- chromium(III) nitride (CrN) [P6₃/mmc], at 300 K: r²SCAN size of cubic forces relative to harmonic forces in per cent for classical thermal motion 12, 100 × τ_4ph⁻¹/τ_total⁻¹ for heat-carrying modes 5, percent of lattice heat conduction due to interband phonon tunneling 0.00
- Si7C [P-43m], at 300 K: r²SCAN size of cubic forces relative to harmonic forces in per cent for classical thermal motion 14, 100 × τ_4ph⁻¹/τ_total⁻¹ for heat-carrying modes 5, percent of lattice heat conduction due to interband phonon tunneling 0.00
- NiAs-type scandium monotelluride [P6₃/mmc], at 300 K: r²SCAN+rVV10 size of cubic forces relative to harmonic forces in per cent for classical thermal motion 19, 100 × τ_4ph⁻¹/τ_total⁻¹ for heat-carrying modes 9, percent of lattice heat conduction due to interband phonon tunneling 1
- Ca-Mg-Bi compound Ca₂MgBi₂ [Cmc2₁], at 300 K: r²SCAN+rVV10 size of cubic forces relative to harmonic forces in per cent for classical thermal motion 19, 100 × τ_4ph⁻¹/τ_total⁻¹ for heat-carrying modes 18, percent of lattice heat conduction due to interband phonon tunneling 9
- lithium niobium oxide (Li₇NbO₆) [R3], at 300 K: r²SCAN size of cubic forces relative to harmonic forces in per cent for classical thermal motion 18, 100 × τ_4ph⁻¹/τ_total⁻¹ for heat-carrying modes 8, percent of lattice heat conduction due to interband phonon tunneling 21
- strontium lanthanum copper sulfide (SrLaCuS₃) [Pnma], at 600 K: r²SCAN size of cubic forces relative to harmonic forces in per cent for classical thermal motion 28, 100 × τ_4ph⁻¹/τ_total⁻¹ for heat-carrying modes 11, percent of lattice heat conduction due to interband phonon tunneling 23
- Cd₂OTe [I4̄2d], at 300 K: r²SCAN size of cubic forces relative to harmonic forces in per cent for classical thermal motion 26, 100 × τ_4ph⁻¹/τ_total⁻¹ for heat-carrying modes 17, percent of lattice heat conduction due to interband phonon tunneling 4
- åkermanite-type Ba₂CoGe₂O₇, at 300 K: r²SCAN+U size of cubic forces relative to harmonic forces in per cent for classical thermal motion 17, 100 × τ_4ph⁻¹/τ_total⁻¹ for heat-carrying modes 13, percent of lattice heat conduction due to interband phonon tunneling 15
- calcium chlorite (Ca(ClO₂)₂) [Ccce], at 300 K: r²SCAN+rVV10 size of cubic forces relative to harmonic forces in per cent for classical thermal motion 19, 100 × τ_4ph⁻¹/τ_total⁻¹ for heat-carrying modes 10, percent of lattice heat conduction due to interband phonon tunneling 7
- potassium beryllium arsenide (K₄BeAs₂) [R3̄m], at 300 K: r²SCAN+rVV10 size of cubic forces relative to harmonic forces in per cent for classical thermal motion 24, 100 × τ_4ph⁻¹/τ_total⁻¹ for heat-carrying modes 13, percent of lattice heat conduction due to interband phonon tunneling 9
- gadolinium aluminum oxide (Gd₄Al₄O₁₁) [Pm], at 300 K: r²SCAN size of cubic forces relative to harmonic forces in per cent for classical thermal motion 12, 100 × τ_4ph⁻¹/τ_total⁻¹ for heat-carrying modes 5, percent of lattice heat conduction due to interband phonon tunneling 10
- indium oxide bromide (InOBr) [Pmmn], at 300 K: r²SCAN+rVV10 size of cubic forces relative to harmonic forces in per cent for classical thermal motion 17, 100 × τ_4ph⁻¹/τ_total⁻¹ for heat-carrying modes 22, percent of lattice heat conduction due to interband phonon tunneling 2